HSE06 predicts that a Ba–Nb defect pair (Ba(Hf)–Nb(Hf)) in monoclinic HfO₂ (charge 0, spin 1/2, about C1 symmetry, nucleus: Hf with 7 O at 1.97 to 2.46 Å, 2.26 Å from the atom with the most spin) (remark: this charge is never the stable one; the isotropic part lacks core polarization) has a principal ¹⁷⁷Hf hyperfine value (smallest in size) of -20.4 MHz, a principal ¹⁷⁷Hf hyperfine value (middle in size) of -21.5 MHz and a principal ¹⁷⁷Hf hyperfine value (largest in size) of -22.7 MHz.